{"compound": "P4/nmm PrSF(001) on F-43m GaN(100)", "method": "r2SCAN+rVV10", "ideal work of separation [J/m2]": 2.10, "minimum atom–atom distance between film and substrate [angstrom]": 1.68, "interfacial dipole energy [eV]": -2.33}
{"compound": "Ni(001) coating on Zr-ended orthorhombic perovskite-type SrZrO3(101)", "method": "r2SCAN+rVV10", "equilibrium interfacial distance d_0 [angstrom]": 1.66}
{"compound": "Si0.3125Ge0.6875–Ge0.9375Sn0.0625 heterointerface on Ge(001)", "method": "HSE06 with spin–orbit coupling", "conduction band offset ΔE_c (positive if lower in the first layer) [eV]": 0.109, "valence band offset ΔE_v (positive if lower in the second layer) [eV]": -0.317, "calculated energy gap of the first layer [eV]": 0.753, "calculated energy gap of the second layer [eV]": 0.546}
{"compound": "cubic TiN(100) contact to monoclinic Li3TaO4(001)", "method": "r2SCAN+rVV10 with HSE06 band edges", "remark": "this method failed a lab check: a barrier's change between two metals on one substrate", "barrier height Φ_Bn [eV]": 1.42, "barrier height Φ_Bp [eV]": 4.74}